CoSc2AsI2 (P3m1) / r2SCAN+rVV10 / V/N: 25.1 A^3/atom
ZnNi12O6(OH)10F4 (#8) / r2SCAN+U / V/N: 8.6 A^3/atom
Sc6Ir7Ga16 (#225) / r2SCAN / V/N: 16.2 A^3/atom
Ba9Ca3La4Fe8O30 (#1) / r2SCAN+U / V/N: 15.3 A^3/atom